Calculated properties

## hexagonal YNi₃Sn₂ [P6/mmm]
DFT-r2SCAN results
theoretical density: 7.96 g cm⁻³
energy above the lowest-energy combination of other phases: 140 meV per atom
E_coh: 4.41 eV per atom
D(E_F): 0.53 per eV per atom

## cubic KPaO₃ [Fd3̄m]
DFT-r2SCAN results
cell volume per atom: 18.7 Å³ per atom